Calculated properties

compound & symmetry & method & remark & result \\
\hline
Cu$_{5}$Ge$_{2}$Se$_{7}$ & #5 & r2SCAN & - & elastic stiffness constant C$_{46}$ -0.5 GPa \\
Sb$_{2}$O$_{2}$(CO$_{3}$) & #8 & r2SCAN+rVV10 & - & elastic stiffness constant C$_{44}$ 15.2 GPa; elastic stiffness constant C$_{55}$ 20.3 GPa; elastic stiffness constant C$_{66}$ 27.9 GPa; elastic stiffness constant C$_{15}$ 2.5 GPa; elastic stiffness constant C$_{25}$ -2.2 GPa; elastic stiffness constant C$_{35}$ 11.3 GPa \\
Ag4InGa & C2/m & r2SCAN & elastically unstable & elastic stiffness constant C$_{44}$ 11.8 GPa; elastic stiffness constant C$_{55}$ 24.5 GPa; elastic stiffness constant C$_{66}$ 15.6 GPa; elastic stiffness constant C$_{15}$ 18.7 GPa; elastic stiffness constant C$_{25}$ 8.2 GPa; elastic stiffness constant C$_{35}$ -4.1 GPa \\
TiMo$_{3}$ & #225 & r2SCAN & - & elastic stiffness constant C$_{11}$ 371 GPa; elastic stiffness constant C$_{12}$ 159 GPa; elastic stiffness constant C$_{44}$ 50.8 GPa \\
Sr3AgN & Pm-3m & r2SCAN+rVV10 & - & elastic stiffness constant C$_{11}$ 85.9 GPa; elastic stiffness constant C$_{12}$ 20.2 GPa; elastic stiffness constant C$_{44}$ 18.9 GPa \\
NbVW$_{2}$ & #216 & r2SCAN & - & elastic stiffness constant C$_{11}$ 387 GPa; elastic stiffness constant C$_{12}$ 179 GPa; elastic stiffness constant C$_{44}$ 51.7 GPa \\
CuMg2Se3 & P63/mcm & r2SCAN & - & elastic stiffness constant C$_{11}$ 104 GPa; elastic stiffness constant C$_{12}$ 65.0 GPa; elastic stiffness constant C$_{13}$ 33.1 GPa; elastic stiffness constant C$_{33}$ 96.4 GPa; elastic stiffness constant C$_{44}$ 18.1 GPa \\
HoPdGa2 & Cmcm & r2SCAN & - & elastic stiffness constant C$_{44}$ 64.9 GPa; elastic stiffness constant C$_{55}$ 83.1 GPa; elastic stiffness constant C$_{66}$ 42.3 GPa \\